{"formula": "KTlF2", "sg": "P4mm", "xc": "DFT (r2SCAN)", "minimum optical vibrational frequency [cm-1]": 48, "Reststrahlen band width (Re ε < 0) within 30–330 cm⁻¹ [cm-1]": 140}
{"formula": "TeCl", "sg": "R-3m", "xc": "r²SCAN+D4", "minimum optical vibrational frequency [cm-1]": -81, "highest zone-centre vibrational frequency including the LO shift [cm-1]": 240}